Calculated properties

LiNbO2 (lithium niobite) (P6_3/mmc) by DFT-LDA -> calculated smallest valence-to-conduction band gap at the same k-point 1.675 eV
AgAl (P-6m2), (11-20) face, 7.3 Å thick by DFT (PBEsol) (remark: doubtful) -> density of states within about 0.2 eV of the Fermi energy 0.304 states/eV per atom
GaP (gallium phosphide), slab model of the (110) surface, about 12 Å thick, with antimony in place of the outermost phosphorus by HSE06@PBE -> electron affinity 3.6 eV
zinc-blende InSb (F-43m), Pb substituting for In, 1 in 16 by DFT (PBEsol) -> unit-cell edge length a 6.553 angstrom, average distance from the dopant site to its 4 nearest neighbors 2.932 angstrom, relative change in volume per atom 1.258 %